Calculated properties

| Formula | Theory | Remark | Result |
|---|---|---|---|
| Ag (100)/rhombohedral InSe (0001) Schottky contact | r2SCAN+rVV10 with HSE06 band edges | this method failed a lab check: a barrier's change between two metals on one substrate | barrier height Φ_Bn -0.239 eV; barrier height Φ_Bp 1.36 eV |
| Cr (110)–tetragonal zirconia-type HfO2 (101) interface | r2SCAN+rVV10 with HSE06 band edges | - | barrier height Φ_Bn 2.00 eV |
| Cu3Al (001)/hexagonal CdS (10-10) Schottky contact | r2SCAN+rVV10 with HSE06 band edges | this method failed a lab check: a barrier's change between two metals on one substrate | barrier height Φ_Bn 0.293 eV; barrier height Φ_Bp 1.90 eV |
| Fm-3m Pt(100) on Pmn21 AgCd2GaS4(010), fit 3 | r2SCAN+rVV10 with HSE06 band edges | this method failed a lab check: a barrier's change between two metals on one substrate | barrier height Φ_Bn 0.990 eV; barrier height Φ_Bp 1.24 eV |
| Fd-3m LaNi2(111) on R-3c Fe2O3(0001) | r2SCAN+rVV10 with HSE06 band edges | this method failed a lab check: a barrier's change between two metals on one substrate | barrier height Φ_Bn 0.964 eV; barrier height Φ_Bp 2.48 eV |
| Cu (111)/Al5C3N (0001) Schottky contact | r2SCAN+rVV10 with HSE06 band edges | this method failed a lab check: a barrier's change between two metals on one substrate | barrier height Φ_Bn 0.760 eV; barrier height Φ_Bp 1.54 eV |
| YSi (111)/Ag2SO4 (011) Schottky contact | r2SCAN+rVV10 with HSE06 band edges | this method failed a lab check: a barrier's change between two metals on one substrate | barrier height Φ_Bn 0.456 eV; barrier height Φ_Bp 2.71 eV |
| Al (110)/VS4 (010) Schottky contact | r2SCAN+rVV10 with HSE06 band edges | this method failed a lab check: a barrier's change between two metals on one substrate | barrier height Φ_Bn 0.998 eV; barrier height Φ_Bp 0.561 eV |
| Ni (001)–BeAl2O4 (100) interface | r2SCAN+rVV10 with HSE06 band edges | - | barrier height Φ_Bn 4.79 eV |
| Cu(111) on La2O3(0001) (A-type sesquioxide structure) | r2SCAN+rVV10 with HSE06 band edges | - | barrier height Φ_Bn 2.48 eV |
| ScGe2 (010)/Ba3V2O8 (01-12) Schottky contact | r2SCAN+rVV10 with HSE06 band edges | this method failed a lab check: a barrier's change between two metals on one substrate | barrier height Φ_Bn 0.543 eV; barrier height Φ_Bp 4.80 eV |
| Pm-3m HoMg(110) on R3m GeTe(11-20), fit 2 | r2SCAN+rVV10 with HSE06 band edges | this method failed a lab check: a barrier's change between two metals on one substrate; 4f levels left out | barrier height Φ_Bn 0.408 eV |